Simulation summary

ZnO (P63mc) at a doping level of 2.6×10²¹ cm⁻³ (6.25% substitution of Zn by Mo) (periodic neutral doping, host r2SCAN lattice, single mirror plane at the site, without spin-orbit coupling) was studied in LAK on r2SCAN geometries (remark: not checked against measurements; another form is close in energy, and other methods may prefer it), where its calculated mean energy of the majority-spin Mo d level in the gap relative to the VBM equals 1.08 eV, its calculated bottom edge of the Mo d level (majority spin) in the gap relative to the VBM equals 0.93 eV, its calculated upper band edge of the in-gap Mo d level (majority spin) above the VB edge equals 1.26 eV, its filling fraction of the majority-spin Mo d state in the bandgap equals 100 % and its Mo weight of the majority-spin Mo d level in the band gap equals 73 %.